Computed values

Q: What does GGA-PBEsol give for a substitutional vanadium impurity at the titanium site (site 2 of 5) in monoclinic ordered Hf₀.₅Ti₂.₅N₂O₃ (space group No. 8) (1 in every 15 substituted)?
A: The ΔE_sub is 2.20 eV.

Task: estimate the GGA-PBEsol result for a substitutional barium impurity at the lanthanum site (Ba_La) in trigonal LaPt₂B (space group No. 153) (1 in every 9 substituted).
Answer: ΔE_sub 1.32 eV

Task: estimate the HSE06 hybrid DFT result for a substitutional arsenic impurity at the tellurium site (As_Te) (next to 4 Cd) in trigonal ordered Cd₀.₇₅Hg₀.₂₅Se₀.₂₅Te₀.₇₅ (space group No. 156) (1 in every 12 substituted) (remark: doubtful: it includes the strain energy of another functional's geometry).
Answer: ΔE_sub 1.79 eV

Task: estimate the r2SCAN meta-GGA result for a substitutional germanium impurity at the boron site (Ge_B) in monoclinic Ba₂AgB₂O₆ (space group No. 12) (1 in every 6 substituted).
Answer: ΔE_sub 2.34 eV

Task: estimate the GGA-PBEsol result for a substitutional fluorine impurity at the oxygen site (F_O) (site 2 of 2) in jimboite (Mn₃B₂O₆) (1 in every 24 substituted) (remark: not the ground state).
Answer: ΔE_sub 1.53 eV

Q: What does GAM give for a substitutional lead impurity at the indium site (Pb_In) (site 2 of 3) in monoclinic ordered In₀.₃₇₅Al₀.₆₂₅P₀.₇₅As₀.₂₅ (space group No. 6) (1 in every 6 substituted)?
A: The ΔE_sub is 1.64 eV.

Q: What does r2SCAN meta-GGA give for a substitutional hafnium impurity at the tantalum site (Hf_Ta) in tetragonal ScTa₂Al₄ (space group No. 139) (1 in every 8 substituted)?
A: The ΔE_sub is 0.19 eV.

Q: What does PET-OMat-S (machine-learned potential) give for a substitutional gold impurity at the hafnium site (Au_Hf) (6-fold site) in tetragonal Hf₃Ge₂ (space group No. 127) (1 in every 18 substituted)?
A: The ΔE_sub is 2.21 eV.

Q: What does GGA-PBEsol give for W substituting for Zr (next to 4 Au, 4 In and 4 Zr) in Zr3Au2In (space group P4/mmm) (1 in 12) (remark: doubtful)?
A: The ΔE_sub is 2.18 eV.

Q: What does r2SCAN meta-GGA give for a substitutional barium impurity at the rubidium site (Ba_Rb) in tetragonal ordered Cs₀.₅Rb₀.₅BrF (space group No. 107) (1 in every 5 substituted)?
A: The ΔE_sub is -3.09 eV.

Task: estimate the GGA-PBEsol result for a substitutional bismuth impurity at the tellurium site (Bi_Te) in monoclinic AuCuTeSe₃ (space group No. 11) (1 in every 8 substituted).
Answer: ΔE_sub 0.64 eV

Task: estimate the HSE06 hybrid DFT result for a substitutional silicon impurity at the antimony site (Si_Sb) (next to 4 Ga) in trigonal Ga₅AlAs₄Sb₂ (space group No. 156) (1 in every 8 substituted) (remark: doubtful: it includes the strain energy of another functional's geometry).
Answer: ΔE_sub 0.74 eV

Task: estimate the HSE06 hybrid DFT result for a substitutional germanium impurity at the oxygen site (Ge_O) in rhombohedral Fe₂O₃ (space group No. 167) (1 in every 24 substituted) (remark: doubtful: it includes the strain energy of another functional's geometry).
Answer: ΔE_sub 0.32 eV

Q: What does r2SCAN+SOC give for a substitutional tin impurity at the arsenic site (Sn_As) in tetragonal GaAs (space group No. 136) (1 in every 16 substituted) (remark: doubtful: it includes the strain energy of another functional's geometry)?
A: The ΔE_sub is 1.84 eV.

Task: estimate the DFT-LDA result for a substitutional molybdenum impurity at the scandium site (Mo_Sc) (15-fold site) in hexagonal Sc₅Si₃ (space group No. 193) (1 in every 20 substituted) (remark: doubtful: it includes the strain energy of another functional's geometry).
Answer: ΔE_sub 1.24 eV

Q: What does HSE06 hybrid DFT give for a substitutional oxygen impurity at the carbon site (O_C) in tetragonal SrMo₂Si₂C (space group No. 123) (1 in every 4 substituted)?
A: The ΔE_sub is -2.58 eV.